Computed values

Crystal; Symmetry; System; Theory; Remark; Result
iron dititanate; Cmcm; V(Fe) (q = 0) center, 48-atom cell, from the pure elements; HSE06; doubtful: it includes the strain energy of another functional's geometry; formation energy 2.6 eV
ordered Mg0.25Zn0.75Rh; R-3m; (11-20) face, 10.6 Å film; LDA; doubtful: it includes the strain energy of another functional's geometry; surface energy 2.3 J/m2
CrCu8; I4/mmm; -; MACE-MPA-0 (machine-learned potential); -; lowest optical phonon at the zone centre (negative if imaginary) 131.2 cm⁻¹
CsI3Ni; P63/mmc; (10-10) face, 20.5 Å film; r2SCAN+rVV10; not the ground state; surface energy 0.2 J/m2
α-cristobalite silica; P41212; Au(Si) center, 25% Au; r²SCAN; -; "net spin moment of the cell 1 μB; largest spin moment on one atom 0.202 μB"
HfPt4S4Se6; C2/m; nanosheet, 1 layer; r2SCAN+D3(BJ); -; cleavage energy 0.4 J/m2
K2NaScF6; -; (100) film, about 12 Å thick, with Br for the outermost F; r²SCAN; -; electron affinity 3.2 eV
Cu2O4Sc; C2/c; Lu(Sc) center, 1 in 4; GGA-PBEsol; doubtful: it relaxed to a cell whose proportions differ from the given one's by over 8%; "density of states within about 0.4 eV of the Fermi level 0.408 states/eV per atom; spin polarisation near the Fermi level 27.84 %; net spin moment of the cell 3.299 μB; largest spin moment on one atom 0.246 μB"
Br5ClCs2Ti; I4mm; -; r2SCAN+SOC; doubtful: it includes the strain energy of another functional's geometry; formation energy -1.9 eV/atom
Al5As7In3P; Cm; Al(As) (q = 0) center (site 7 of 7), 48-atom cell, from the pure elements; r2SCAN+D3(BJ)-ATM; doubtful: it includes the strain energy of another functional's geometry; formation energy 4.0 eV
gallium(III) sulfide; Cmc21; nanosheet, 1 layer; r2SCAN+D3(BJ); -; cleavage energy 0.3 J/m2
diiron carbide; Pbcm; (010) face, 7.3 Å film; GAM; -; work function 4.6 eV